Pb3P2Se6 in P-3 (-2% uniaxial strain along [1-100]) was studied in PBEsol, where its conduction-band effective mass equals 0.37 mₑ.
Sr4As2ClBr in P-1 (at 3 GPa) was studied in HSE06, where its conduction-band effective mass equals 0.35 mₑ.
P4N6O in Pnnm was studied in HSE06, where its conduction-band effective mass equals 0.62 mₑ.
Lu2 O1 S2 in P2_1/c, No. 14 was studied in r2SCAN, where its conduction-band effective mass equals 1.71 mₑ.
BaSrCa4P2As2 in I4mm was studied in PBEsol, where its conduction-band effective mass equals 0.30 mₑ.
Within PBEsol, Lu2SSe2 in Immm is found to have a conduction-band effective mass of 0.33 mₑ.
Within vdW-DF3-opt2, C7H7ClN2O in P-1, No. 2 (remark: doubtful) is found to have a conduction-band effective mass of 2.33 mₑ.
C20H13Br2N in P-1, No. 2 was studied in r2SCAN+D3(BJ) (remark: doubtful), where its conduction-band effective mass equals 5.35 mₑ.
H11 N1 O2 Si4 Te1 in Pmn2_1, No. 31 was studied in TASK, where its conduction-band effective mass equals 2.26 mₑ.
skippenite (Bi2Se2Te) (+3.6% uniaxial deformation along [0001]) was studied in LDA, where its conduction-band effective mass equals 0.13 mₑ.
Br1 Ga1 N1 in C2/m, No. 12 was studied in rVV10, where its conduction-band effective mass equals 0.59 mₑ.
B4 C1 Cl6 O1 in R3m, No. 160 was studied in BEEF-vdW (remark: doubtful: the result may have an error that comes from the set-up or the analysis), where its conduction-band effective mass equals 2.97 mₑ.
Within mTASK, AgTaO3 in Pm-3m (on the lattice of KTaO3) is found to have a conduction-band effective mass of 0.45 mₑ.
Ba1 H1 I1 O1 in P6_3mc, No. 186 was studied in MS-B86bl, where its conduction-band effective mass equals 0.39 mₑ.
Mg3 S4 Se2 Zn3 in P3m1, No. 156 was studied in r2SCAN, where its conduction-band effective mass equals 0.21 mₑ.
alpha-oxygen in C2/m, No. 12 (pressurized to 4.5 GPa) was studied in rVV10, where its conduction-band effective mass equals 1.64 mₑ.
LiAs3O8 in C2/m was studied in PBEsol, where its conduction-band effective mass equals 0.52 mₑ.
Within PBEsol, ordered Ba1.5Ca0.5HfS4 in P-3m1, No. 164 is found to have a conduction-band effective mass of 0.41 mₑ.
C4H4GaI3N2 in P-1, No. 2 ((001) biaxial strain, ε_∥ = +1.6%, ε_⊥ = 0) was studied in r2SCAN+D3(BJ), where its conduction-band effective mass equals 5.14 mₑ.
Bi1 Ga1 O6 Te1 in P312, No. 149 was studied in r2SCAN, where its conduction-band effective mass equals 0.49 mₑ.
CsHgNO3Cl2 in P63/mmc was studied in r2SCAN, where its conduction-band effective mass equals 1.07 mₑ.
Bi1 Ca2 I1 in R-3m, No. 166 was studied in PBEsol, where its conduction-band effective mass equals 0.37 mₑ.
Within r2SCAN, CdAl2O4 in R3m is found to have a conduction-band effective mass of 0.37 mₑ.
C5H8NO3PS in P2_1/c, No. 14 (pressurized to 4.5 GPa) was studied in rVV10 (remark: doubtful), where its conduction-band effective mass equals 5.86 mₑ.
F4 O2 Os1 in P6_1, No. 169 ((0001) plane strained biaxially by +1%) was studied in r2SCAN+D3(BJ), where its conduction-band effective mass equals 4.00 mₑ.
ScLaAl2O6 in P-3m1 was studied in LDA, where its conduction-band effective mass equals 0.42 mₑ.
Within HISS, Ag1 Cl6 K1 Mn1 in P312, No. 149 is found to have a conduction-band effective mass of 4.43 mₑ.
Within rVV10, C5H5Cl3Hf in P2_1/m, No. 11 (pressurized to 1.5 GPa) is found to have a conduction-band effective mass of 1.71 mₑ.
F1 O2 Rb1 Se1 in P2_1/m, No. 11 ((001) plane strained biaxially by +0.8%) was studied in PBEsol (remark: doubtful), where its conduction-band effective mass equals 1.12 mₑ.
O8 S2 Sn1 in C2/m, No. 12 was studied in rev-vdW-DF2, where its conduction-band effective mass equals 0.80 mₑ.
Within r2SCAN, Be1 Hg1 S5 Zn3 in Imm2, No. 44 is found to have a conduction-band effective mass of 0.24 mₑ.
Within rVV10, C7H5NS5 in P-1, No. 2 (-1.5% strain along [100], no Poisson relaxation) is found to have a conduction-band effective mass of 1.21 mₑ.